{"compound": "Pb3Cl4Br2", "space_group": "P-3m1, trigonal", "method": "rev-vdW-DF2", "computed VBM–CBM gap [eV]": 2.88}
{"compound": "Cu2TeS", "space_group": "Cmc21, orthorhombic", "method": "HSEsol", "computed VBM–CBM gap [eV]": 0.00}
{"compound": "Fe4Ni2GaSn", "space_group": "P-4m2, tetragonal", "method": "PBEsol+DMFT", "computed VBM–CBM gap [eV]": 0.00}
{"compound": "tetragonal calcium titanium trioxide", "space_group": "I4/mcm, tetragonal", "system": "+1.6% strain applied along the [100] axis", "method": "evGW@r2SCAN", "computed VBM–CBM gap [eV]": 4.90, "lab value": "unstrained CaTiO3 (perovskite, Pnma): band gap = 3.56 eV"}